Task: estimate the vdW-DF-cx result for body-centered cubic columbium.
Answer: N(E) within ~0.2 eV of EF 1.482 states/eV per atom and average Fermi velocity 5.734 10⁵ m/s

Q: What does PBEsol give for trigonal Si3Ge2Sn [P3m1] ((0001) in-plane biaxial strain of -0.5%)?
A: The strain energy is 0.662 meV atom⁻¹ and the average in-plane normal stress (+ tensile, − compressive) is -0.854 GPa.

Task: estimate the PBE result for Zn2SeTe [R3m].
Answer: isotropic shear modulus μ (Hill approximation) 24.54 GPa, modulus of elasticity (Hill average) 63.22 GPa, C11 87.26 GPa, C12 32.67 GPa and C13 28.13 GPa

Task: estimate the r²SCAN result for rhombohedral SrTi2HfO6 [R32] (under an applied pressure of 1.5 GPa).
Answer: magnetization M 0.2 μB/atom